| crystal | symmetry | system | theory | computed band gap [eV] | measured |
|---|---|---|---|---|---|
| Bi2WO6 | Aea2, No. 41 | uniaxially strained by -2.25% along [010], zero transverse strain | r2SCAN+SOC | 2.40 | - |
| Cs2CdZnF6 | Fm-3m, No. 225 | - | GW (G0W0 from PBE) | 6.27 | - |
| GeSiO4 | Cmmm | at 3 GPa | HSE | 5.42 | - |
| SrCu2GeSi | I4mm, No. 107 | cell parameters taken from SrAg2GeSi | MS-PBEl | 0.00 | - |
| Zn4SSe3 | P-43m, No. 215 | external pressure of 4 GPa | AM05 | 1.81 | - |
| Al4NPAs2 | P-4m2, No. 115 | - | HSE | 1.46 | - |
| Sc2SiGeO7 | Cm, No. 8 | ε_biax = -1.5% in the (001) plane | HSE | 6.54 | - |
| BePb4SSe4 | R3m, No. 160 | - | r2SCAN+SOC | 0.76 | - |
| MoCu2Au2 | P-3m1, No. 164 | - | HSE | 0.00 | - |
| Ni3Sn4 | C2/m, No. 12 | [010]–[100] shear strain: +1.2% | r²SCAN | 0.00 | unstrained Ni3Sn4 (C2/m): band gap = 0 eV (metallic, no gap) |
| MgZnSe2 | R-3m, No. 166 | ε_biax = -3.6% in the (10-10) plane | SCAN+rVV10 | 0.65 | - |
| TaNO | I41md | - | MS0 | 1.81 | TaNO (P21/c): band gap = 2.5 eV |